Calculated properties

isolated Co adatom on Cu(100) with 25% In in the top layer; transition-state theory on PBEsol with r2SCAN+rVV10's prefactor (remark: not checked against measurements; the adatom is metastable, as it's lower once it enters or rearranges the surface; the added element's arrangement is assumed; the prefactor is assumed, and may be tenfold off); k<sub>ex</sub> per path, adatom ↔ surface atom (T = 25 °C) 1.4e+09 s⁻¹; k<sub>ex</sub> per path, adatom ↔ surface atom (T = 100 °C) 7.3e+09 s⁻¹; k<sub>ex</sub> per path, adatom ↔ surface atom (T = 250 °C) 4.8e+10 s⁻¹; k<sub>ex</sub> per path, adatom ↔ surface atom (T = 400 °C) 1.3e+11 s⁻¹
InGaZnO<sub>4</sub> in a low-density amorphous state at 5.53 g/cm³, O atom (bonded to 2 In and 1 Ga; 2.60 Å from the defect) at an O vacancy (charge 0; the missing O was bonded to 1 In, 1 Ga and 1 Zn; nearest metals Ga at 1.5 Å, Zn at 1.7 Å, In at 2.1 Å, Ga at 2.8 Å and Ga at 3.3 Å); LAK on r2SCAN geometries (remark: such values missed their lab check; a learned potential made the glass); ¹⁷O quadrupolar coupling constant C_Q 5.11 MHz
an extra Ir atom in amorphous Al2O3, charge 0, mean over cells' lowest sites; DD-PBE0 on r2SCAN geometries (remark: not checked against measurements; a learned potential made the glass); solution energy relative to an isolated Ir atom -2.00 eV
SiF<sub>2</sub>BrI⁻(g) → SiFBrI(g) + F⁻(g); ωB97M-V//ωB97X-D3(BJ) (remark: not checked against measurements); 0 K dissociation energy 4.36 eV
antipolar Pbca phase of ZrO<sub>2</sub> with Y and Mo substituted on 12.5% and 6.25% of the cation sites, respectively, stress-free, one quasi-random Zr26Y4Mo2O64 cell; HSE06 on r2SCAN+rVV10 geometries (remark: not checked against measurements); calculated E<sub>gap</sub> (counting any defect levels) 3.13 eV
reactant complex of the gas-phase protolysis Rh(C2H4)2(acac) + HCOOH → Rh(C2H4)2(HCOO) + Hacac, singlet; Hacac: acetylacetone (enol), acac: acetylacetonate; ωB97X-D3(BJ); H–O separation for the bond created by the reaction 1.70 Å; Mayer bond order for the hydrogen–oxygen bond established in the course of the reaction 0.07
Ca-substituted polar orthorhombic Hf<sub>0.5</sub>Zr<sub>0.5</sub>O<sub>2</sub> with Ca on 3.12% of cation sites and 1.56% of the O sites vacant to compensate it, (001) film at -3% biaxial strain, one quasi-random Zr16Hf15CaO63 cell, single domain, axis 1 the long one and 3 along the polarization as counted from fluorite; DFT (r2SCAN) (remark: not checked against measurements); C11 451 GPa; C22 391 GPa; C33 430 GPa; C23 160 GPa; C13 148 GPa; C12 215 GPa
α-quartz SiO2 [P3221], C on O's site next to Ge on Si's site, charge -2, atom: C with 2 Si at 1.75 to 1.79 Å and 1 Ge at 1.81 Å, part of the defect; PBEsol ΔSCF on r2SCAN geometries (remark: such values missed their lab check); C 1s core-level binding energy shift relative to substitutional C on the Si site in charge state 0 -11.30 eV
bare AlN(10-10), C atom (bonded to 3 H and Ga; one of 2 alike) of intact adsorbed GaMe3, coverage 1.08 per nm²; r2SCAN on r2SCAN+rVV10 geometries (remark: partly dissociated, with a bond stretched by over 18%; at best metastable, as a reacted form is lower); atoms-in-molecules (AIM) charge on C in the ground state -0.34 e; Q<sub>Bader</sub> of C (final state, incl. core-hole charge) -1.21 e; core-hole-induced increase in the adsorbate's Bader electron count (overestimates CT) 0.15
gas-phase dissociation SiF2(SMe)⁻ → SiF2⁻ + SMe; ωB97M-V//ωB97X-D3(BJ) (remark: not checked against measurements); 0 K dissociation energy 3.59 eV
the gas-phase reaction Zr(NHiPr)(NMe2)3 → Zr(NMe2)3 + NHiPr; a collision-limit estimate on r2SCAN-D4//PBE0-D3(BJ) (remark: not checked against measurements); log10(k∞,max/s⁻¹) at 200 °C -20.9; log10(k∞,max/s⁻¹) at 300 °C -13.7; log10(k∞,max/s⁻¹) at 400 °C -8.7
unsupported (110) nanosheet comprising 8 cationic layers of orthorhombic Pca21-Hf<sub>0.5</sub>Zr<sub>0.5</sub>O<sub>2</sub>, polar axis c, Hf and Zr in alternate planes, in-plane lattice relaxed, with areas as cut, bare; r2SCAN+rVV10 (remark: not checked against measurements); CN_eff (cation layer 1 from the surface, two-face average) 5.3; CN_eff (cation layer 2 from the surface, two-face average) 6.6; CN_eff (cation layer 3 from the surface, two-face average) 6.8; CN_eff (cation layer 4 from the surface, two-face average) 6.8
gas-phase reaction BiH2(CF3) → BiH + CHF3; transition-state theory on ωB97M-V//PBE0-D3(BJ) (remark: not checked against measurements; the products need a change of spin); log10 of the first-order rate coefficient at the high-pressure limit, in s⁻¹, at 200 °C -5.0; log10 of the first-order rate coefficient at the high-pressure limit, in s⁻¹, at 300 °C -1.8; log10 of the first-order rate coefficient at the high-pressure limit, in s⁻¹, at 400 °C 0.5
gas-phase dissociative electron attachment e⁻ + YCl2(OEt) → YCl2 + OEt⁻; B2GP-PLYP-D3(BJ)//ωB97X-D3(BJ) (remark: not checked against measurements); thermochemical threshold at 0 K 3.44 eV
flat, uncovered (001) face of RhSi in the MnP structure, ending in a layer of Si atoms, cut with its top layer 0.73 Å above the next (Si) layer, primitive surface cell; LAK + Boltzmann transport (remark: the same calculation in r2SCAN missed its lab check on pure metals); diffusivity of surface scattering, 1 - p (0 if perfectly specular) 0.288; thickness-normalized surface resistivity contribution, Δρ·t per surface, thick film, current-direction average 40.96 μΩ cm nm; (ρ<sub>film</sub> − ρ<sub>0</sub>)·t/2 for a thick film with two identical surfaces, j ∥ [010] 3.46 μΩ cm nm; (ρ<sub>film</sub> − ρ<sub>0</sub>)·t/2 for a thick film with two identical surfaces, j ∥ [100] 78.44 μΩ cm nm; pre-relaxation diffuseness 1 - p of electron scattering (0 if perfectly specular) 0.333; fully diffuse value of one surface's contribution to (ρ − ρ<sub>0</sub>)d in a thick film 142.39 μΩ cm nm
Si(100)-2×1:H, with a single H on every dimer atom, reaction Si-H* + AsH3 → Si-AsH2* + H2, 1.18 nm² cell, gas at 10 Pa; transition-state theory on rev-vdW-DF2//r2SCAN+rVV10 (remark: this method missed its lab check on sticking probabilities; with estimated vibrations); log10[k(250 °C)/s⁻¹] for the adsorbed precursor state reacting -5.4
Al/F co-doped o-HfO<sub>2</sub> (nonpolar Pbcn, Al on 12.5% of cation sites, F on 6.25% of anion sites), stress-free, one quasi-random Hf28Al4O60F4 cell; DFT (r2SCAN) (remark: not checked against measurements; a more distorted form of the stress-free polar phase is lower); energy relative to the polar o-phase (Pca2_1) -39.5 meV per formula unit
Ag in place of one W atom in the top plane of the W(110) surface; rev-vdW-DF2 (remark: this method missed its lab check on pure metals); substitutional energy of Ag at the W site (μ_Ag and μ_W from the pure solids) 0.46 eV; segregation energy E<sub>seg</sub> with respect to the same type of site at a depth of 4.4 Å (negative if this site is favoured) -1.92 eV
gas-phase ligand exchange Hf(N(CH3)2)4 + BH3 → HfH(N(CH3)2)3 + BH2N(CH3)2; r2SCAN-D4//ωB97X-D3(BJ) (remark: not checked against measurements); ΔH<sub>rxn</sub> at 298 K -75.6 kJ mol⁻¹
aluminum vacancy on the aluminum-terminated (112) face of Al<sub>4</sub>Ca (I4/mmm), ideal cut, lowest-energy termination; DFT (PBEsol) (remark: not checked against measurements); effective energy of formation at 300 °C with respect to the bulk stoichiometric crystal 0.79 eV
Al-substituted polar orthorhombic ZrO<sub>2</sub> with Al on 6.25% of cation sites and 1.56% of the O sites vacant to compensate it, stress-free, one quasi-random Zr30Al2O63 cell, single domain, axis 1 the long one and 3 along the polarization as counted from fluorite; DFT (PBEsol) (remark: not checked against measurements); C44 61 GPa; C55 44 GPa; C66 89 GPa
the second transition state in the aqueous cleavage of the Si-O bond of Si(OSiH3)2F-OSiH3 (a cluster model of SiO2) by water (helped by HF), 3 further explicit waters, etchant at 1 mol/L, associative path; at this point: Si-O breaks and 3 H transfers; ωB97M-V/SMD//B3LYP-D4; Wiberg index of the scissile Si–O bond to the leaving group 0.48; IAO partial charge of the central Si 1.92 e; intrinsic atomic orbital (IAO) charge of the departing oxygen -0.95 e
splitting of Al(C<sub>2</sub>H<sub>5</sub>)(CH<sub>3</sub>O)* into Al(CH<sub>3</sub>O)* and C<sub>2</sub>H<sub>5</sub>* on the Al<sub>3</sub>Ta(110) surface with aluminum as the outermost layer; r2SCAN+rVV10//rev-vdW-DF2 (remark: this method puts whole depositions too far uphill); reaction energy with each species adsorbed separately 1.02 eV
Al(CH3)3 adsorbed on the bare GaN(10-10) surface, coverage 1.01 per nm², reacted: split into AlCH3 (on Ga and N) and 2 × CH3 (on Ga), 2 Al-C bonds opened; ωB97M-V//r2SCAN+rVV10 (remark: not checked against measurements; counts from the monomer, though the vapour can be largely dimers; other products may be lower); reaction energy for chemisorption from the gas, with reaction at the surface (negative = exothermic) -3.52 eV
(2×2)-O_hcp/Ru(0001) at θ_O = 0.25, C atom (in C3H9Si; bonded to 3 H and Si; one of 3 alike) of the adsorbed product of the step SiMe3(NMe2) → SiMe3* + NMe2*, coverage 0.99 per nm²; r2SCAN+rVV10 (remark: the product may have lower forms); d(C–H) 1.09 Å; d(C–Si) 1.86 Å; height z (z = 0 at the top heavy atom of the adsorbate-free surface) 2.5 Å
H at an interstitial site in amorphous In-Ga-Zn oxide (In:Ga:Zn = 1:3:2 at. ratio), mean over O sites bonded to 2 In + 2 Ga; DFT (r2SCAN) (remark: a learned potential made the glass; not checked against measurements); energy relative to the mean O site, charge state +1 0.48 eV
amorphous In2O3, In atom (bonded to 6 O at 2.07 to 2.27 Å), defect-free, quenched sample 3; LAK on r2SCAN geometries (remark: such values missed their lab check, which had only other elements; a learned potential made the glass); ¹¹⁵In NMR quadrupolar coupling parameter C_Q -146 MHz
host O atom near the interface of a-Al<sub>2</sub>O<sub>3</sub> on a-InGa<sub>3</sub>Zn<sub>2</sub>O<sub>8</sub>, 1.2 Å into the amorphous Al2O3 from interface 1, total charge +1, reaction: O-H → H on another O, sought towards the channel's middle; HSE06 + transition-state theory with a kT/h prefactor (remark: one path at one site in one model; the products have a lower arrangement; not checked against measurements); base-10 logarithm of the reverse rate constant (s⁻¹) including zero-point energy at 125 °C 1.4; base-10 logarithm of the reverse rate constant (s⁻¹) including zero-point energy at 400 °C 6.3
crystalline silicon (Fd-3m) with 7.7×10²⁰ cm⁻³ of carbon impurities occupying 1.56% of the lattice sites, periodic array of neutral dopants, at the undoped r2SCAN lattice, no spin-orbit coupling; DFT (r2SCAN) (remark: not checked against measurements); valence-band shift ΔE<sub>v</sub> relative to the undoped crystal, aligned at the host cores 0.002 eV; fraction of spectral weight preserved at the valence band edge 96 %; C-projected weight of the valence-band edge 1.4 %; host-core-aligned shift of the conduction band minimum (CBM) with doping -0.003 eV; remaining spectral weight at the bottom of the conduction band 93 %; C contribution to the conduction band minimum 2.1 %
decomposition of surface-bound NH<sub>3</sub> to surface-bound NH<sub>2</sub> and H on Mo(110) with 1.7 coadsorbed C<sub>6</sub>H<sub>6</sub> per nm², 1.75 nm² cell; r2SCAN+rVV10//rev-vdW-DF2 (remark: not checked against measurements); reaction energy with each species adsorbed separately -1.13 eV
amorphous InGaZnO_x (In/Ga/Zn molar ratio 1/2/1), In atom (bonded to 5 O; 1.80 Å from the defect) at an O vacancy (charge +2; the missing O was bonded to 1 In and 2 Ga; nearest metals In at 1.8 Å, Ga at 1.9 Å, Ga at 2.2 Å, Ga at 3.5 Å and Zn at 3.7 Å); DFT (r2SCAN) (remark: such values missed their lab check, which had only other elements; a learned potential made the glass; includes a lasting rearrangement of the glass); ¹¹⁵In NMR quadrupolar coupling parameter C_Q 159 MHz; asymmetry η<sub>Q</sub> of the quadrupole coupling tensor 0.79
the gas-phase dissociative electron attachment e⁻ + TeOCl → TeCl⁻ + O; ωB97M-V//ωB97X-D3(BJ) (remark: not checked against measurements); thermochemical threshold at 0 K 1.16 eV